tetragonal PbTiO3 in P4mm, In substituting for Pb, 16.7% In by PBEsol -> net spin moment of the cell 0.999 μB, largest spin moment on one atom 0.394 μB
NbTaMgO6 in P42nm, neutral V_O center (site 2 of 3), supercell of 36 atoms by PW91 (remark: doubtful: the moment doesn't fit the electron count, so bands are partly filled on this k-mesh) -> net spin moment of the cell 0.964 μB, largest spin moment on one atom 0.345 μB
CdCr2Se4 in I41/amd, Pb substituting for Cr, 1 in 8 by LDA -> net spin moment of the cell 20 μB, largest spin moment on one atom 3.377 μB
Ru4GeSi3 in R3, Mn substituting for Ru (next to 1 Ge, 6 Ru and 6 Si), 12.5% Mn by vdW-DF-cx (remark: doubtful: the moment doesn't fit the electron count, so bands are partly filled on this k-mesh) -> net spin moment of the cell 3.33 μB, largest spin moment on one atom 2.816 μB